When CoFe2Ni (P-6m2) is calculated with PET-OMat-S (machine-learned potential), the lowest q = 0 optical phonon frequency ν_opt (minus sign if imaginary) is 64.32 1/cm. When PbBaBr6 (R-3m) is calculated with GGA-PBEsol, the lowest q = 0 optical phonon frequency ν_opt (minus sign if imaginary) is -26.96 1/cm. When a two-dimensional crystal of TaHfSe4 (biaxial in-plane strain ε = +3%) is calculated with PET-OMat-S (machine-learned potential), the lowest q = 0 optical phonon frequency ν_opt (minus sign if imaginary) is 61.07 1/cm. When CoVSi (F-43m) ((001)-plane biaxial strain: +3%) is calculated with r²SCAN, the lowest q = 0 optical phonon frequency ν_opt (minus sign if imaginary) is 271.0 1/cm. When a two-dimensional crystal of InTaPCl is calculated with GGA-PBE, the lowest q = 0 optical phonon frequency ν_opt (minus sign if imaginary) is 21.28 1/cm. We ran GGA-PBEsol on CuCsCl2 (Cmcm) and found that its lowest q = 0 optical phonon frequency ν_opt (minus sign if imaginary) is -81.64 1/cm. We ran SevenNet-0 (machine-learned potential) on Bi4Mg4YbCa (C2/m) and found that its lowest q = 0 optical phonon frequency ν_opt (minus sign if imaginary) is 27.31 1/cm. When GeSi13 (R3) is calculated with GGA-PBEsol, the lowest q = 0 optical phonon frequency ν_opt (minus sign if imaginary) is 131.2 1/cm, the average high-frequency dielectric constant is 13.54 and the directionally averaged long-wavelength refractive index is 3.680.